{"compound": "BN", "system": "2D sheet, -1% biaxial strain in its plane", "method": "HSE06@PBE", "electron affinity [eV]": 0.98}
{"compound": "ZnH₂O₂", "system": "2D sheet", "method": "DFT (LDA)", "electron affinity [eV]": 1.19}
{"compound": "GeCrTe₃", "system": "2D sheet, +0.8% biaxial strain in its plane", "method": "rSCAN", "electron affinity [eV]": 4.60}
{"compound": "ordered In₀.₅Ga₀.₅S₀.₂₅Se₀.₇₅", "system": "2D sheet, -1.5% biaxial strain in its plane", "method": "DFT-PBEsol", "remark": "doubtful", "electron affinity [eV]": 4.08}
{"compound": "MoO3", "system": "sheet", "method": "DFT-PBE", "electron affinity [eV]": 6.58}
{"compound": "HfZr2Se6", "system": "sheet", "method": "DFT-HSE06", "electron affinity [eV]": 4.89}
{"compound": "ZrSn₃S₈", "system": "2D sheet, -2.4% biaxial strain in its plane", "method": "DFT (LDA)", "electron affinity [eV]": 6.07}
{"compound": "GeYSbTe4", "system": "sheet", "method": "DFT-PBEsol", "remark": "doubtful", "electron affinity [eV]": 3.76}
{"compound": "Sb4S3Te3", "system": "sheet", "method": "DFT-r2SCAN", "electron affinity [eV]": 4.83}
{"compound": "Cs₂O", "system": "2D sheet", "method": "DFT (LDA)", "electron affinity [eV]": 1.35}
{"compound": "PbBrI", "system": "2D sheet", "method": "DFT-r2SCAN", "remark": "doubtful", "electron affinity [eV]": 3.64}
{"compound": "HfSSe", "system": "2D sheet", "method": "DFT-PBEsol", "electron affinity [eV]": 5.03}